compound, symmetry, system, theory, result
holmium iron germanide HoFe2Ge2, I4/mmm, "(103) surface, Fe termination above Ge", r2SCAN, directionally averaged tensile surface stress 0.8 N/m
barium aluminum tin silicide Ba3Al2SnSi, Imm2, "(101) surface, Al termination above Al and Ba and, on the other side, Ba termination above Sn", r2SCAN, mean surface energy γ 0.78 J/m^2; mean tensile surface stress averaged over in-plane directions 0.9 N/m